Simulation summary

adsorbed Sn monomer at a type-B step (triangular microfacet) on Zn(0001); r2SCAN+rVV10; shortest distance to an Zn atom at the bottom of the step: 2.74 Å; Bader charge at the foot of the step: 0.11 e; Hirshfeld local magnetic moment magnitude at the bottom of the step: 0.00 μ_B